Simulation summary

[optB88-vdW//r²SCAN+rVV10] methylated a-SiO2 slab modeling SiOCH, bearing 2.8 Si-CH3 groups and 1.4 OH groups per nm², reaction OH* + AcOH → OAc* + H2O (AcOH = acetic acid), 1.45 nm² supercell (remark: not checked against measurements; one patch of a glass that a learned potential made; the slab may have a lower form): energy of the adsorbed products relative to the separated reactants = -0.38 eV, reaction energy including product desorption, relative to the separated reactants = 0.02 eV, energy required to desorb the gaseous product = 0.40 eV
[ωB97M-V/SMD//B3LYP-D4] aqueous Ge(OH)F2-OGe(OH)3 + HF reaction (Ge–O cleavage, GeO2 cluster model), 3 extra explicit H2O, [etchant] = 1 M, associative pathway (remark: this method missed its lab check): free-energy difference at 25 °C (fifth transition state, with Ge–O cleavage, minus separated reactants) = 12.3 kJ mol⁻¹, G(product complex) − G(separated reactants) at 25 °C = -13.3 kJ mol⁻¹
[RPBE on rescaled rev-vdW-DF2 geometries] N in place of one Si atom 5.1 Å below the Si-terminated C49-TiSi2(021) surface, axes a < c < b, N relaxes off the site (remark: the same calculation in rev-vdW-DF2 missed its lab check on pure metals; the real surface would probably be partly covered by its own adatoms): reaction energy of N-for-Si substitution by NH3 gas, with 3/2 H2(g) and solid Si as by-products = 3.15 eV
[rev-vdW-DF2] a 4-layer stack of BN in Ab Ca Ac Ca stacking, sites lettered from the bottom, anions in capitals (remark: not checked against measurements): lattice constant set equal to that of the freestanding monolayer = 2.509 Å, per-interface interlayer cohesive energy = 21.06 meV/Å^2, potential step (top vacuum minus bottom vacuum) = -138.1 mV, out-of-plane 2D polarization (positive upward) = -1.223 pC/m
[DD-RSH-CAM] YAl3N4 (space group Cm), Co on Al's site, an ordered alloy, on the 2a site with 4 N neighbours at a mean 1.96 Å (remark: this method missed its lab check on levels): ZPL (e⁻ capture at q = 0) = 2.80 eV, reorganisation energy λ for electron capture by a centre of charge 0 = 0.83 eV, mean energy of the phonons coupled to electron capture by a center of charge 0 = 76 meV, lower limit of the Huang-Rhys parameter for electron capture at q = 0 = 10.9, classical CC-diagram barrier to nonradiative electron trapping by a defect of charge 0 = 1.17 eV, peak emission energy Eem for electron capture at charge 0 (if radiative) = 1.97 eV
[ωB97M-V//ωB97X-D3(BJ)] the gas-phase dissociation GeH2(PMe3)⁺ → GeH(PMe3) + H⁺ (remark: not checked against measurements): energy of dissociation at 0 K = 9.58 eV
[rev-vdW-DF2] GaAs(100)-(2×2), ending in As-S pairs, band of the As-S stretch of S bonded to As and two Ga (mixed with the symmetric Ga-S stretch of S bonded to As and two Ga; one mode per cell), cell area 1.3 nm² (remark: not checked against measurements): infrared intensity per cell for polarization perpendicular to the surface = 0.7 km/mol
[PBEsol + Landauer transport] Mg at the (221)[1-10] Σ9 STGB of fcc Cu, replacing Cu, 1.3 solute atoms per nm² (remark: the same calculation in r2SCAN missed its lab check on pure metals' clean boundaries; may not be converged): added area-specific resistance vs. the undoped boundary = -0.009 fΩ m², AR = 0.237 fΩ m², mean probability of electron backscattering at the interface = 21.3 %, Landauer conductance per unit area = 0.8974 ×10¹⁵ S/m²
[RPBE//rev-vdW-DF2] AlH3Cl* dissociation to AlH3* + Cl* at the (110) surface of molybdenum (remark: this method puts whole depositions too far uphill; a bond is so stretched that an adsorbate may be little more than its pieces): reaction energy for separately adsorbed reactants and products = -0.23 eV
[B3LYP-D4/C-PCM] the fourth transition state in the aqueous cleavage of the Si-N bond of SiF3-N(SiH3)2 (a cluster model of silicon nitride) by HCl, 3 further explicit waters, etchant at 1 mol/L, its parts already together, associative path; at this point: Si-Cl forms and H transfer: Si-N bond distance (bond to the leaving group) = 1.952 Å, magnitude of the imaginary frequency ν‡ = 52 cm^-1, length of the forming Si–Cl bond = 3.137 Å, angle between the forming bond and the leaving-group bond = 79 °
[HSE06 (partly with r²SCAN force constants) + T-matrix and Boltzmann transport] wurtzite ZnO (space group P63mc), C on Zn's site, charge +2, C relaxed off the site, no free-carrier scattering, 1e20 defects/cm³ (remark: the same calculation in r2SCAN missed its lab check on dopants that give free carriers; the defect's scattering is probably a little low; the longest shear waves are probably too slow; rough, as an atom is too loosely held to be harmonic): average defect scattering rate of 0.5 THz phonons from the force-constant difference alone = 0.48 ns⁻¹, average defect scattering rate of 1 THz phonons from the force-constant difference alone = 26 ns⁻¹
[r2SCAN] amorphous InGaZnO4 with a low mass density of 5.24 g cm⁻³, In atom (bonded to 6 O; 3.64 Å from the defect) at an O vacancy holding one H (charge -1; as H on metal; the missing O was bonded to 1 In, 2 Ga and 1 Zn; nearest metals Zn at 1.6 Å, In at 2.0 Å, Ga at 2.3 Å, In at 3.2 Å and Ga at 3.4 Å) (remark: not checked against measurements; a learned potential made the glass; it may ionize in a larger cell; metals trap two of the electrons, and in HSE06 such forms are almost never as stable as charge +1; without the cell's charged background, about 0.2 eV higher per unit of positive charge; with the core hole its sign may differ): initial-state ΔBE(In 1s) vs. the In mean in the defect-free film = -0.31 eV, In 1s binding energy shift in the initial-state approximation, relative to the same atom without the defect = -0.36 eV
[r²SCAN on r²SCAN+rVV10 geometries] α-Al2O3 (0001) (hydroxylated, bridging OH: 15.3 nm⁻²), adsorbed product of the step O-H* + SiPh(OMe)3 → O-SiPh(OMe)2* + MeOH, adsorption density 0.73 nm⁻² (remark: the product may have lower forms): E_vac(with adsorbate) − E_vac(without adsorbate) = -0.14 eV
[HSE06 ΔSCF on r²SCAN geometries] a-InZnO (In:Zn = 1:3), O atom (of a hydroxyl; neighbours Zn at 2.00 Å (which has 3 O), Zn at 2.02 Å (5 O), In at 2.16 Å (6 O); H at 1.010 Å; 1.01 Å from the defect) at interstitial H (charge -1; as a hydroxyl; nearest metals Zn at 2.3 Å, Zn at 2.4 Å, In at 2.7 Å, Zn at 2.7 Å and Zn at 2.8 Å) (remark: a learned potential made the glass; it may ionize in a larger cell; metals trap two of the electrons, and in HSE06 such forms are almost never as stable as charge +1; without the cell's charged background, about 0.2 eV higher per unit of positive charge): XPS chemical shift ΔEb of the O 1s level relative to its mean in the defect-free film = 0.46 eV
[HSE06] silicon, V(Si)–S(Si) pair, net spin moment: 0 μB for charge 0, 1 μB for charge -1 (remark: the spin is unsure; the carrier changes its orbital on the way; such barriers missed their lab check, and real ones can be far lower): classical thermal barrier for electron capture from the 1D configuration-coordinate model, starting charge state 0 = 0.02 eV, ΔEb for e⁻ capture (Marcus), initial charge state 0 = 0.01 eV
[harmonic transition-state theory on rev-vdW-DF2] H abstraction from adsorbed SiH3OC(CH3)(CHC(CH3)(O)), giving SiH2OC(CH3)(CHC(CH3)(O))* + H*, on Si-terminated NiSi2(111) (remark: this method missed its lab check on barriers; a lower, chelated state may have been missed): decadic logarithm of the forward rate coefficient in s⁻¹ at 200 °C = 4.5, decadic logarithm of the forward rate coefficient in s⁻¹ at 300 °C = 5.8, decadic logarithm of the forward rate coefficient in s⁻¹ at 400 °C = 6.8
[r²SCAN+rVV10] surface site with coordination number 5 on α-AlF3(01-12), reaction Al* + NH3(g) → Al(NH3)* at a top Al atom (originally bonded to 5 F), 1.92 nm² surface cell (remark: not checked against measurements): ΔE_rxn for the ligand-uptake step = -2.50 eV
[rev-vdW-DF2] step Si2H6* + Cl* → SiH3SiH2* + HCl* on the Ru/Si-terminated (110) facet of RuSi in the CsCl structure (remark: not checked against measurements; an adsorbate has partly split; a bond is so stretched that an adsorbate may be little more than its pieces): reaction energy for separately adsorbed reactants and products = 0.86 eV
[ωB97M-V//ωB97X-D3(BJ)] gaseous FeCp(CO)2, name: dicarbonyl(cyclopentadienyl)iron (remark: not checked against measurements): first vertical ionization energy = 7.36 eV
[optB88-vdW//rev-vdW-DF2] reaction Rh(acac)* + H* → Rh* + Hacac* on Rh(111), Hacac: acetylacetone (enol), acac: acetylacetonate (remark: this method puts whole depositions too far uphill): reaction energy for separately adsorbed reactants and products = 0.34 eV
[LAK on r²SCAN geometries] a-GaZnO (Ga:Zn = 2:1), O atom (neighbours Ga at 1.84 Å (which has 4 O), Ga at 1.84 Å (3 O), Zn at 1.96 Å (4 O); 2.39 Å from the defect) at an O vacancy holding one H (charge -1; as H on metal; the missing O was bonded to 3 Ga; nearest metals Ga at 1.8 Å, Ga at 2.4 Å, Ga at 2.5 Å, Ga at 2.6 Å and Zn at 3.0 Å) (remark: such values missed their lab check; a learned potential made the glass; metals trap two of the electrons, and in HSE06 such forms are almost never as stable as charge +1): ¹⁷O quadrupolar coupling constant C_Q = 5.07 MHz, asymmetry ηQ of the quadrupole coupling tensor = 0.43
[harmonic transition-state theory on rev-vdW-DF2] surface reaction CoH(PF3)4_ads + H_ads → Co(PF3)4_ads + H2_ads on Si-terminated CoSi2(111) (remark: this method missed its lab check on barriers; probably too high; only an estimate, as no saddle converged): log10 of the forward rate coefficient in s⁻¹ per surface site at 200 °C, for unit coverages of the reactants = -0.3, log10 of the forward rate coefficient in s⁻¹ per surface site at 300 °C, for unit coverages of the reactants = 2.5, log10 of the forward rate coefficient in s⁻¹ per surface site at 400 °C, for unit coverages of the reactants = 4.5
[r²SCAN-D4//ωB97X-D3(BJ)] gas-phase ion-pair formation e⁻ + Sn(iPr)(NMe2) → Sn(NMe2)⁺ + iPr⁻ + e⁻ (remark: not checked against measurements): 0 K thermochemical limit for the reaction = 8.64 eV
[rev-vdW-DF2 on r²SCAN+rVV10 geometries] hybrid organosilica glass (SiCOH) with CH2 substituted for one in four bridging oxygens (simulation cell Si32C16O48H32), one Kr atom, lowest-energy solute site in one amorphous cell, centred 2.96 Å from the nearest atom of the solute-free host, minimum solute–host separation r(Kr–H) = 3.00 Å (remark: not checked against measurements; the glass is a bond-switching model): incorporation energy relative to the isolated gas species (negative if bound) = -0.28 eV